interstitial O2 molecule in a-InGaZnO of composition In:Ga:Zn = 1:3:6
functional: DD-PBE0
remark: a learned potential made the glass; not checked against measurements; only 4 of 8 sites gave a value; it may sooner change its charge at most sites; a lower hop is often missed; one hop doesn't show how mobile it is; the sites that gave a value needn't be typical
standard deviation over sites beside voids of the lowest single-hop barrier (charge 0, O2 moves to another place): 0.97 eV

an interstitial O2 molecule in amorphous In-Ga oxide (In:Ga = 1:5)
functional: HSE06 (relaxed in HSE06)
remark: a learned potential made the glass; not checked against measurements; only 4 of 8 sites gave a value; it may sooner change its charge at most sites; a lower hop is often missed; one hop doesn't show how mobile it is; the sites that gave a value needn't be typical
standard deviation over sites beside voids of the lowest single-hop barrier (charge 0, O2 moves to another place): 0.76 eV

interstitial N2 molecule in a-InGaZnO of composition In:Ga:Zn = 1:4:1
functional: DFT-r2SCAN
remark: a learned potential made the glass; not checked against measurements; a lower hop is often missed; one hop doesn't show how mobile it is; the sites that gave a value needn't be typical
standard deviation over sites beside voids of the lowest single-hop barrier (charge 0, N2 moves to another place): 0.72 eV